{"compound": "Au1 Ca1 Sb1", "space_group": "P63mc, No. 186", "system": "+2.4% biaxial (10-10) strain at constant perpendicular cell length", "method": "WC", "electronic density of states near the Fermi level (within about 0.2 eV) [states/eV per atom]": 0.046, "ΔE vs. the undeformed cell [meV atom⁻¹]": 12.17, "average of the two in-plane principal stresses (tension taken as positive) [GPa]": 3.158}
{"compound": "Na1 O1 Tl1", "space_group": "Pmmn, No. 59", "method": "AM05", "hole effective mass m_h* harmonically averaged over directions [m_e]": 0.729}
{"compound": "S4 Se2 Sn2 Ti1", "space_group": "C2/m, No. 12", "method": "HSE06+D3(BJ)", "theoretical min. direct gap [eV]": 0.937}
{"compound": "Ag4SnSiS6", "space_group": "Cm", "method": "PET-MAD-S 1.6 (machine-learned potential)", "average volume per atom [A^3/atom]": 22.8}
{"compound": "Cd1 Pt4 U1", "space_group": "F-43m, No. 216", "method": "PBEsol+SOC", "remark": "not the ground state", "total magnetic moment per atom [Bohr magnetons per atom]": 0.15}
{"compound": "Br3 I1 Mg1 Rb2", "space_group": "Immm, No. 71", "system": "6 GPa", "method": "HSE", "theoretical min. direct gap [eV]": 5.326}
{"compound": "LaOsSbO6", "space_group": "P312", "method": "LDA", "maximum spin magnetic moment on a single atom [μB]": 1.337}
{"compound": "Au1 Bi2 La1 Zn1", "space_group": "P3m1, No. 156", "method": "HSEsol", "theoretical electronic band gap [eV]": 0.00}
{"compound": "Te3 V1", "space_group": "P21/m, No. 11", "method": "MS-PBEl", "theoretical electronic band gap [eV]": 0.00}
{"compound": "C4H9NO4Se", "space_group": "Pc, No. 7", "system": "3 GPa", "method": "HSE06+D3", "theoretical min. direct gap [eV]": 5.096}
{"compound": "Y4Zn3Ga", "space_group": "R-3m", "system": "at 2 GPa", "method": "GGA-PBEsol", "electronic density of states near the Fermi level (within about 0.2 eV) [states/eV per atom]": 0.956}
{"compound": "Pd1 Pt1 Ru6", "space_group": "Fm-3m, No. 225", "method": "v2-sregTM", "electronic density of states near the Fermi level (within about 0.2 eV) [states/eV per atom]": 1.065}